DFT results

compound  system  functional  remark  result
a-InGaZnO4 at a low density of 5.24 g/cm³  O atom (bonded to 1 In and 2 Ga; 2.52 Å from the defect) at an O vacancy with one H 2.1 Å away (charge -1; as H on metal; the missing O was bonded to 2 Ga and 1 Zn; the metals nearest to the vacant site are Ga at 1.4 Å, Ga at 1.4 Å, Zn at 1.9 Å, Ga at 3.8 Å and In at 3.8 Å)  LAK on r2SCAN geometries  such values missed their lab check; a learned potential made the glass; metals trap two of the electrons, and in HSE06 such forms are almost never as stable as charge +1  electric quadrupole coupling constant C_Q of the O-17 nucleus 4.55 MHz
amorphous In-Ga-Zn oxide (In:Ga:Zn = 3:1:1)  O atom (bonded to 3 In and 1 Ga; 3.56 Å from the defect) at an O vacancy (charge 0; the missing O was bonded to 4 In; nearest metals In at 1.8 Å, In at 2.1 Å, In at 2.4 Å, In at 2.6 Å and In at 3.8 Å)  DFT-r2SCAN  such values missed their lab check; a learned potential made the glass  electric quadrupole coupling constant C_Q of the O-17 nucleus 2.53 MHz; electric-field-gradient (EFG) asymmetry η 0.30
amorphous Ga-Zn oxide (Ga:Zn = 5:1)  O atom (bonded to 3 Ga; 3.17 Å from the defect) at interstitial H (charge -1; as H on metal; nearest metals Ga at 1.5 Å, Zn at 2.2 Å, Ga at 2.7 Å, Ga at 3.0 Å and Ga at 3.3 Å)  LAK on r2SCAN geometries  such values missed their lab check; a learned potential made the glass; usually not the lowest form at this charge; includes a lasting rearrangement of the glass  electric quadrupole coupling constant C_Q of the O-17 nucleus 3.95 MHz
a-In–Ga–Zn–O with cation ratio In:Ga:Zn = 3:2:1  O atom (bonded to 2 In and 2 Ga; 2.40 Å from the defect) at an O vacancy (charge 0; the missing O was bonded to 1 In, 2 Ga and 1 Zn; nearest metals Ga at 1.8 Å, In at 1.8 Å, Zn at 2.5 Å, Ga at 2.5 Å and Ga at 3.5 Å)  LAK on r2SCAN geometries  such values missed their lab check; a learned potential made the glass  electric quadrupole coupling constant C_Q of the O-17 nucleus -3.32 MHz